{"formula": "amorphous-phase Y2Si2O7", "case": "reaction Si-O + NH3 → Si-NH2 + H-O of one molecule with one Si-O bond, at one 1.64 Å bond picked as typical, with the attacked Si bonded to 4 O, and the leaving O to 2 Si and 1 Y at angles of 101° and 121° to the bond", "xc": "rev-vdW-DF2 on r2SCAN+rVV10 geometries", "remark": "barely checked against measurements; a learned potential made the glass; other bonds change too; probably about 0.2 eV too low, to judge by coupled cluster on molecules; the search is unsure in glasses with a metal; the highest of 2 saddles", "ETS − E(lowest state of the molecule beside the bond) [eV]": 0.18}
{"formula": "SiH3Cl* dissociation into SiH2Cl* and H* on the Si-terminated (112) surface of tetragonal WSi2 with 6.4 preadsorbed Br atoms per nm²", "case": "1.24 nm² cell", "xc": "rev-vdW-DF2", "remark": "this method missed its lab check on clean surfaces' barriers; the surface itself rearranges; the layer has a lower arrangement that the search missed; the layer rearranges into a higher form than its reference, and a lower one may exist", "forward barrier Ea,fwd, referenced to the adsorbed reactant [eV]": 1.23}
{"formula": "a free-standing (101) film of 8 cation layers cut from polar orthorhombic (Pca21) HfO2", "case": "polar axis c, with 1 × (O replaced by 2 Cl) on each face per 36 Å² cell", "xc": "r2SCAN on r2SCAN+rVV10 geometries", "remark": "not checked against measurements", "bulk energy of the parent phase with respect to monoclinic P21/c bulk [meV per cation]": 61.7}
{"formula": "Hf on Ga's site near the interface of amorphous HfO2 on amorphous InGa3Zn2O8", "case": "0.7 Å into the amorphous InGa3Zn2O8 from interface 2, at a site bonded to 4 O", "xc": "DFT-HSE06", "remark": "one site in one model; shallow levels aren't counted", "stable defect charge from VBM to CBM of amorphous InGa3Zn2O8 [e]": 1}
{"formula": "clean Ir(111)", "case": "ordered monolayer of the alcohol C8H18O (R-OH → RO* + ½ H2, R = octyl), 3.93 molecules per nm², 1 per cell", "xc": "optB88-vdW on rev-vdW-DF2 geometries", "remark": "not checked against measurements; a thicker slab probably binds a little more strongly", "energy change per molecule on reaction of the gas with the uncoated surface (negative if energy is released) [eV]": -0.93}
{"formula": "Ga2O3 with an amorphous structure", "case": "O atom (bonded to 3 Ga; to 4 Ga without the defect; 2.19 Å from the defect) at an O vacancy (charge +2; the missing O was bonded to 3 Ga; nearest metals Ga at 2.1 Å, Ga at 2.1 Å, Ga at 2.2 Å, Ga at 3.1 Å and Ga at 3.1 Å)", "xc": "DFT-r2SCAN", "remark": "such values missed their lab check; a learned potential made the glass", "C_Q(¹⁷O) [MHz]": 4.05, "ηQ": 0.29}
{"formula": "bare, unpassivated (110) In0.5Ga0.5As", "case": "intact adsorbed hexafluoroacetylacetone (enol), coverage 0.69 per nm²", "xc": "r2SCAN on r2SCAN+rVV10 geometries", "remark": "the alloy is an ordered stand-in", "adsorption-induced vacuum level shift ΔE_vac (relative to the surface without adsorbate) [eV]": 0.36}
{"formula": "gas-phase dissociation TaCl4(NMe2)⁺ → TaCl4 + NMe2⁺ (rearranged)", "xc": "ωB97M-V//ωB97X-D3(BJ)", "remark": "not checked against measurements", "energy of dissociation at 0 K [eV]": 0.35}